Formula	Space group	System	Functional	Remark	Result
Ni2Sc3Mg2	Cmmm	(110) slab, 7.2 Å thick	PBEsol	-	net spin moment 0.06 μB/atom
V3CoNi2Si3	P3m1	(11-20) surface, 7.4 Å film	HSE06	doubtful: it includes the strain energy of another functional's geometry	E_surf 1.69 J/m^2
Al3Ru2Mg	-	slab model of the (110) surface, thickness: approx. 9 Å, indexing: ordered cell	PBEsol	-	lattice parameter a 4.338 Å; cell parameter along the b axis 9.348 Å; nearest-neighbor distance averaged over all atoms 2.574 Å; thickness t measured between outermost atomic centres 7.226 Å
In2CdGeAs4	I-42m	(100) slab, 9.0 Å thick	r2SCAN	-	E_surf 0.94 J/m^2